Computed values

[DFT-r2SCAN] SrRuSi3 (space group I4mm): hyperbolic window width = 0.00 eV, average interband dielectric loss factor ε″ over the 800–2500 nm band = 49
[DFT-r2SCAN] orthorhombic intermetallic Sc6PtCu5 (space group Cmmm): hyperbolic window width = 0.00 eV, average interband dielectric loss factor ε″ over the 800–2500 nm band = 24